First-principles data

NiTi2B3 (#63), ion: Ni, by: vacancy, directions: 1; r²SCAN (on a learned potential's structures, which DFT didn't relax again where its forces were small, with any size correction from that potential's own relaxations); migration energy for vacancy-mediated Ni diffusion along the most favorable pathway 1.21 eV